rev-vdW-DF2//r²SCAN+rVV10 gives the reaction SiMe(NMe2)3 → SiC7H21N3(H)* (in which the surface's O-H bond parts, with what it took from the surface in brackets; SiMe(NMe2)3 = tris(dimethylamino)(methyl)silane) on amorphous SiO2 with 4.1 OH per nm² (1.45 nm² cell) (remark: r2SCAN+rVV10 missed its lab check on barriers; one patch of a glass that a learned potential made; the adsorbed and transition states count from slightly different forms of the surface; the reference surface relaxed to a lower form; the slab has a lower form) an ETS − EIS, with the adsorbed state as initial state (IS) of 0.25 eV.